First-principles data

Calculations on gaseous Mo(MeCp)(CO) (name: carbonyl(methylcyclopentadienyl)molybdenum) with ωB97X-D3(BJ) (remark: a ground state's spin is unsure) yield a net atomic charge of molybdenum in the Hirshfeld scheme of 0.40 e, a Hirshfeld charge of the methylcyclopentadienyl group of -0.12 e, a Hirshfeld charge of the carbonyl ligand of -0.27 e, a Hirshfeld atomic spin population of molybdenum of 0.92, a Hirshfeld spin on the C₅H₄Me ligand of 0.12 and a Hirshfeld spin population of the CO ligand of -0.03.
With RPBE//r2SCAN+rVV10, we obtain for the reaction Cl* + H* → HCl(g) (recombinative desorption) at neighbouring atoms of two dimers in one row (Ge-Cl and Ge-H) on otherwise H-covered Ge(001)-2×1, with one B atom as the first atom's partner in its dimer (no H on B, 2.56 nm² cell) (remark: not checked against measurements) a ΔE to the non-interacting products (reaction energy) of 1.51 eV.
Calculations on the gas-phase dissociation As(SiH3)⁺ (rearranged) → As + SiH3⁺ with ωB97M-V//ωB97X-D3(BJ) (remark: not checked against measurements) yield a dissociation energy D_0 of 2.23 eV.
With r2SCAN + T-matrix and Boltzmann transport, we obtain for Be on Ga's site in zinc-blende GaAs (space group F-43m) (charge -1, no free-carrier scattering, 1e20 defects/cm³, 300 K, relaxation-time approximation) (remark: this method missed its lab check on dopants that give free carriers; the defect's scattering is probably a little low) a phonon frequency at 50% cumulative lattice thermal conductivity of 1.6 THz and a phonon mean free path ℓ at which the normalised accumulated κ is 50% of 260 nm.
With ωB97M(2)//PBE0-D3(BJ), we obtain for the gas-phase reaction ZrBr3 → ZrBr2 + Br (remark: not checked against measurements; a ground state's spin is unsure) a bond-breaking enthalpy at 298 K of 443.4 kJ mol⁻¹.
Calculations on *CH2CHN(CH2)CH2 → *CH2CHNCH2 + *CH2 on the Si-terminated (111) facet of NiSi2 with rev-vdW-DF2 yield a TS N···C distance (bond cleavage) of 2.30 Å, a ν_imag of the transition state (magnitude, slab frozen) of 158 1/cm, a q_ads(TS), net Bader charge of -1.67 e and an E_ZPE(TS) − E_ZPE(IS) of -0.14 eV.
Calculations on the gas-phase oxidative addition CoCp(CO) + Si2H6 → Co(SiH3)2Cp(CO) with r2SCAN-D4//ωB97X-D3(BJ) (remark: the same calculation in ωB97M-V missed its lab check on transition metals' reaction enthalpies) yield a ΔH_r(T = 298 K) of -163.7 kJ mol⁻¹.
With RPBE ΔSCF on r2SCAN+rVV10 geometries, we obtain for a surface Si atom (bonded to H, 4 Ni and Si, and to Al of the adsorbate; 0.1 Å below the adsorbate-free surface's top heavy atom) beside intact adsorbed AlH3(NMe3) on bare NiSi(010), in the setting Pnma, whose b is the shortest axis (coverage 0.89 per nm²) (remark: its lab check passed, but had no case like this; the thin slab distorts; the surface is metastable, as it has a lower form; at best metastable, as a reacted form is lower) an E_B(Si 2p3/2) (E_F = 0, calibrated to one experimental line) of 99.81 eV and a Si 2p3/2 chemical shift referenced to the substrate's own Si 2p3/2 line of 0.13 eV.
With harmonic transition-state theory on optB88-vdW//rev-vdW-DF2, we obtain for the reaction CHCCHCO* → CCCHCO* + H* on Co(0001) (remark: the same calculation in rev-vdW-DF2 missed its lab check on barriers) a log10 k_fwd (s⁻¹) at 200 °C of 3.5, a log10 k_fwd (s⁻¹) at 300 °C of 5.3, a log10 k_fwd (s⁻¹) at 400 °C of 6.5, a log10 k_b (s⁻¹ per site, unit coverages) at 300 °C of 7.5 and a log10 γ at 300 °C, γ = reaction probability per gas-surface collision of 0.0.
With HSE06, we obtain for the vacancy-hydrogen pair (Va_{O}–H_{i}) in monoclinic HfZrO4 (space group Pc, No. 7) (ferroelectric orthorhombic phase with alternating (001) planes of Hf and Zr, q = -2, S = 1/2, at the O site neighboring 1 Hf and 2 Zr at 2.11 Å on average, near-C1 symmetry) a net unpaired spin on all hydrogen atoms combined of 0.12 electrons, a net unpaired spin on all hafnium atoms combined of 0.02 electrons, a net unpaired spin on all oxygen atoms combined of 0.21 electrons and a net unpaired spin on all zirconium atoms combined of 0.65 electrons.
With r2SCAN-D4//ωB97X-D3(BJ), we obtain for the gas-phase ion-pair formation e⁻ + CoCl2(SMe2) → CoCl(SMe2)⁺ + Cl⁻ + e⁻ (remark: not checked against measurements) a thermodynamic threshold (T = 0 K) of 7.39 eV.
Calculations on the band of the antisymmetric Si-C stretch of C bonded to four Si (mixed with the motion of the slab's own bonds; twist of SiH2 bonded to C and Si; one mode per cell) at the reacting site after the step Si2H6(g) → Si2H5* + H* (at the two atoms of one dimer (bare Si and bare C)) on Si(001)-2×1 surface without adsorbates (2.4 nm² surface cell) with PBEsol (remark: not checked against measurements; the product may have lower forms; less sure, as it couples to atoms that were held; rough, from few k-points) yield an in-plane IR intensity per cell (x + y) of 350 km/mol.
With HSE06, we obtain for the vacancy-hydrogen pair (Va_{Al}–H_{i}) in 2H-AlN (charge +1, spin 3/2, about Cs symmetry, nucleus: Al with 4 N at 1.87 to 1.89 Å, 1.89 Å from the atom with the most spin, mean of 2 alike) (remark: a state with opposed spins is lower; the ground state is unsure; the isotropic part lacks core polarization) an isotropic ²⁷Al HFCC of -9.65 MHz and a b(²⁷Al) = (A_∥ − A_iso)/2 of 0.30 MHz.
With ωB97M-V//ωB97X-D3(BJ), we obtain for gaseous TaCl2(NH2) (name: amidodichlorotantalum) (remark: a ground state's spin is unsure) a Ta 5d character of the excess-electron orbital in the relaxed anion of 54 %, a Ta 6s character of the excess-electron orbital in the relaxed anion of 39 %, a proportion of the added electron's orbital lying outside the occupied shells of the free atoms at the optimized anion geometry of 5 % and a r_rms of the extra electron's orbital in the relaxed anion of 2.1 Å.
With r²SCAN, we obtain for an O atom (bonded to 1 In, 1 Ga and 1 Zn; 3.22 Å from the defect) at an O vacancy holding one H (charge -1; as H on metal; the missing O was bonded to 1 In, 1 Ga and 1 Zn; nearest metals Zn at 1.8 Å, In at 2.4 Å, Ga at 2.8 Å, In at 2.9 Å and Zn at 3.0 Å) in amorphous InGaZnO4 of low density (5.53 g/cm³) (remark: not checked against measurements; a learned potential made the glass; metals trap two of the electrons, and in HSE06 such forms are almost never as stable as charge +1; includes a lasting rearrangement of the glass; without the cell's charged background, about 0.2 eV higher per unit of positive charge; with the core hole its sign may differ) an O 1s BE shift (initial state only) vs. mean O BE of the defect-free film of -0.09 eV and an initial-state O 1s core-level shift (CLS) from the same atom's binding energy in the pristine structure of -0.02 eV.
With PBE0-D3(BJ)//ωB97X-D3(BJ), we obtain for the gas-phase DEA reaction PF5 + e⁻ → PF4⁻ + F (remark: not checked against measurements) a thermodynamic threshold (T = 0 K) of 2.49 eV.